First-principles data

compound; symmetry; theory; calculated G0W0+SOC direct band gap [eV]; calculated E_g,dir − E_g (G0W0+SOC) [eV]
K2HgO2; I4/mmm; G0W0@r2SCAN (with r2SCAN's spin-orbit coupling added); 4.50; 0.34
NaBeP; P6_3/mmc; G0W0@r2SCAN; 3.12; 0.47
lead metavanadate; C2/m; G0W0@r2SCAN (with r2SCAN's spin-orbit coupling added); 3.47; 0.26
ZnC2N4H2; Pnnm; G0W0@r2SCAN (with r2SCAN's spin-orbit coupling added); 6.03; 0.02